PBEsol+D3 gives a (11-20) slab of GaAlNP in P3m1 (7.0 Å thin film) (remark: doubtful: it includes the strain energy of another functional's geometry) a surface energy σ of 0.7 J m⁻².
DFT-LDA gives the (11-20) surface of MgZn2S3 in P3m1 (7.7 Å film) (remark: doubtful: it includes the strain energy of another functional's geometry) a surface energy σ of 0.7 J m⁻².
r²SCAN predicts that a (110) slab of HfTiN2 in P4/mmm (8.7 Å thin film) (remark: doubtful: it includes the strain energy of another functional's geometry) has a surface energy σ of 1.5 J m⁻².
LDA (VWN) gives a (001) slab of rock-salt CsI (15.6 Å thin film) (remark: doubtful: it includes the strain energy of another functional's geometry) a surface energy σ of 0.1 J m⁻².
DFT-LDA predicts that a (0001) slab of Au2InGa2 in P63/mmc (19.3 Å thin film) (remark: doubtful: it includes the strain energy of another functional's geometry) has a surface energy σ of 1.0 J m⁻².
GGA-PBEsol predicts that a (10-10) slab of WMoC2 in P-3m1 (10.1 Å thin film) (remark: doubtful: it includes the strain energy of another functional's geometry) has a surface energy σ of 2.7 J m⁻².
GGA-PBEsol predicts that the (100) surface of WMoO4 in Cmmm (7.0 Å film) has a surface energy σ of 1.5 J m⁻².
MACE-MPA-0 (machine-learned potential) predicts that a (11-20) slab of AgBiPI in R3m (6.1 Å thin film) has a surface energy σ of 0.1 J m⁻².
GGA-PBE predicts that the (010) surface of Li2VO3 in Cc (8.5 Å film) has a surface energy σ of 0.8 J m⁻².
r²SCAN predicts that a (001) slab of rutile HfO2 in P42/mnm (8.0 Å thin film) (remark: doubtful: it includes the strain energy of another functional's geometry) has a surface energy σ of 2.3 J m⁻².
r²SCAN gives a (10-10) slab of Li2HCl in R-3m (6.7 Å thin film) a surface energy σ of 0.4 J m⁻².
DFT-LDA predicts that the (100) surface of Pb3STe2 in I4/mmm (11.1 Å film) (remark: doubtful: it includes the strain energy of another functional's geometry) has a surface energy σ of 0.5 J m⁻².
PET-OMat-S (machine-learned potential) predicts that a (010) slab of In4NPAs2 in Cm (10.3 Å thin film) has a surface energy σ of 0.4 J m⁻².
PET-OMat-S (machine-learned potential) gives a (11-20) slab of LiGaTe2 in R3m (6.5 Å thin film) a surface energy σ of 0.2 J m⁻².
DFT-LDA gives a (100) slab of B3N2As in Imm2 (5.7 Å thin film) a surface energy σ of 0.2 J m⁻².
GGA-PBEsol gives a (110) slab of L21 Ru2FeSn (4.3 Å thin film) a surface energy σ of 1.9 J m⁻².
DFT-LDA gives a (11-20) slab of InGa2SbAs2 in P3m1 (4.2 Å thin film) a surface energy σ of 0.5 J m⁻².
PET-OMat-S (machine-learned potential) predicts that the (100) surface of Ta2W2CN3 in Imm2 (5.8 Å film) has a surface energy σ of 2.5 J m⁻².
PET-OMAD-S (machine-learned potential) gives a (010) slab of Ca2In in Pnma (10.6 Å thin film) a surface energy σ of 0.6 J m⁻².
GGA-PBE gives a (010) slab of HfNbAl6 in C2/m (3.9 Å thin film) a surface energy σ of 1.8 J m⁻².
GGA-PBE gives the (100) surface of WP2 in C2/m (7.4 Å film) a surface energy σ of 1.5 J m⁻².
GGA-PBEsol gives a (11-20) slab of Ti2CN in R-3m (9.1 Å thin film) (remark: doubtful: it includes the strain energy of another functional's geometry) a surface energy σ of 3.5 J m⁻².
DFT-LDA gives a (100) slab of InScO3 in C2/m (17.2 Å thin film) (remark: doubtful: it includes the strain energy of another functional's geometry) a surface energy σ of 1.3 J m⁻².
GGA-PBE predicts that a (001) slab of cotunnite-type BaH2 (15.5 Å thin film) (remark: doubtful: it includes the strain energy of another functional's geometry) has a surface energy σ of 0.4 J m⁻².